Task: estimate the WC result for rutile SnO2 (No. 136) (+3% equibiaxial strain in (100)) (remark: doubtful: the gap is so narrow that the bands may be inverted).
Answer: conduction-band effective mass 0.23 m0
Measurements on unstrained SnO2 (P42/mnm) find an electron mass of 0.3 m_e (density-of-states).

Task: estimate the optB88-vdW result for Ag3POS3 (No. 8).
Answer: conduction-band effective mass 0.24 m0

Task: estimate the r2SCAN meta-GGA result for ordered Si0.5Ge0.5 (No. 187) (+1.5% equibiaxial strain in (10-10)).
Answer: conduction-band effective mass 0.34 m0

Task: estimate the HSE06 hybrid DFT result for C5FeSe5 (No. 15).
Answer: conduction-band effective mass 2.83 m0

Q: What does DFT (PBEsol) give for PbSnMgSe3 (No. 44) (remark: doubtful: the gap is so narrow that the bands may be inverted)?
A: The conduction-band effective mass is 0.18 m0.

Q: What does HSE06+D3 give for C10H15N3O8 (No. 1) (pressurized to 4 GPa) (remark: doubtful)?
A: The conduction-band effective mass is 5.14 m0.

Task: estimate the vdW-DF-cx result for Tl2CaPbBr6 (No. 225).
Answer: conduction-band effective mass 0.56 m0

Q: What does DFT (PBEsol) give for KIBr2 (No. 166)?
A: The conduction-band effective mass is 0.69 m0.

Task: estimate the rVV10 result for C17H22B10 (No. 2) (pressurized to 4 GPa) (remark: doubtful).
Answer: conduction-band effective mass 2.79 m0

Q: What does HSE06 hybrid DFT give for LuAgS2 (No. 109) (pressurized to 3 GPa)?
A: The conduction-band effective mass is 0.27 m0.

Q: What does r2SCAN meta-GGA give for GeSiO4 (Fdd2) (+3% uniaxial strain along [001], other dimensions held)?
A: The conduction-band effective mass is 0.49 m0.

Task: estimate the DFT (PBEsol) result for PbCdS2 (No. 156) (pressurized to 1 GPa).
Answer: conduction-band effective mass 0.38 m0

Task: estimate the HSE06 hybrid DFT result for K2TeAt6 (No. 87).
Answer: conduction-band effective mass 0.43 m0

Q: What does N12-SX give for NaTaO3 (No. 65)?
A: The conduction-band effective mass is 0.51 m0.

Task: estimate the r2SCAN meta-GGA result for Ra4SrTe5 (No. 166).
Answer: conduction-band effective mass 0.39 m0

Q: What does r2SCAN meta-GGA give for ordered Zr0.25Ti0.75O2 (No. 6) (uniaxial [010] strain of +2.4%) (remark: doubtful)?
A: The conduction-band effective mass is 4.04 m0.